{"compound": "Br4K2NaRb", "space_group": "P2/m", "method": "DFT-r2SCAN", "minimum distance from Br to its nearest neighbors [angstrom]": 3.142, "longest Br–neighbour distance in the first coordination sphere [angstrom]": 3.411}